Calculated properties

Task: estimate the PBE result for the Be_Al defect in aluminium arsenide (1-in-27 replacement).
Answer: energy of substitution 1.34 eV